Compound & Space group & System & Functional & Remark & Result \\
\hline
Zr3PtPd2Al3 & P-62m & - & LDA & - & density of states within about 0.2 eV of the Fermi level 0.728 states/eV per atom \\
S2 V3 & - & Ti$_\text{V}$ defect (13-fold site) in a sheet, with 6.67% titanium & PBEsol & doubtful & work function 4.4 eV \\
monoclinic Hf1 Se6 Sn1 Ta1 & Cm, no. 8 & free-standing 2D crystal, thickness 1 layer & optB88-vdW & - & density of states within about 0.2 eV of the Fermi level 0.252 states/eV per atom \\
tetragonal Au1 Ti2 V1 & P4$_{2}$/mmc, no. 131 & W$_\text{Ti}$ defect, substituted fraction x = 1/16 & HSE06 & - & density of states within about 0.4 eV of the Fermi level 0.704 states/eV per atom \\
tetragonal Fe1 Mo1 Pt14 & P4/mmm, no. 123 & - & r²SCAN & - & density of states within about 0.4 eV of the Fermi level 0.968 states/eV per atom; spin polarisation near the Fermi level -0.23 %; largest spin moment on one atom 3.603 μB \\
tetragonal Ir1 Pt2 Zr1 & P4/mmm, no. 123 & - & r²SCAN & - & lattice constant a 3.967 Å; lattice constant c 4.052 Å \\
tetragonal Au3 Ba2 Ge1 Sn4 & P-4m2, no. 115 & neutral Va$_\text{Au}$ defect (5-fold site), supercell of 30 atoms & HSE06 & - & density of states within about 0.4 eV of the Fermi level 0.350 states/eV per atom \\
monoclinic Cd3 Mg2 S1 Te4 & Cm, no. 8 & - & PBEsol & - & elastic Debye temperature 177.3 K \\
trigonal La1 O6 Ru1 Sb1 & P312, no. 149 & - & HSE06 & - & net moment 0.2 μB per atom \\
orthorhombic Cu2 In1 Pt3(0 1 0) slab & Cmmm, no. 65 & 12.1 Å thick film & BEEF-vdW & doubtful: it includes the strain energy of another functional's geometry & surface energy 1.2 J/m² \\
GaAl2As3 & Pm & neutral Ga vacancy (site 1 of 2), 24-atom cell, from the pure elements & PBEsol+D3 & doubtful: it includes the strain energy of another functional's geometry & defect formation energy 3.6 eV \\
NbRu2NiAl2 & Amm2 & (010) surface, 6.3 Å film & r²SCAN & - & surface energy 2.2 J/m² \\
monoclinic Mg2 S3 Se2 Te5 Zn8 & Pm, no. 6 & - & PBEsol+D3(BJ) & doubtful: it includes the strain energy of another functional's geometry & energy of mixing from MgZn4SeTe4 and MgZn4SeS4 in the R3m structure 14.33 meV/atom \\
tetragonal SrCuO$_{2}$ & - & - & N12 & - & volume 13 Å³ per atom \\
Ru2GeSn & P4/mmm & - & MACE-MPA-0 (machine-learned potential) & - & volume 15 Å³ per atom \\
trigonal Cd2 Hg1 S1 Se2 & P3m1, no. 156 & Sb$_\text{Se}$ defect (next to 1 Cd and 3 Hg), substituted fraction x = 1/8 & GAM & doubtful: the moment doesn't fit the electron count, so bands are partly filled on this k-mesh & net spin moment of the cell 0.666 μB; largest spin moment on one atom 0.124 μB \\